DFT results

r2SCAN gives trigonal CdGeNAs (P3m1) (at 3 gigapascals) a calculated smallest direct gap of 0.422 eV.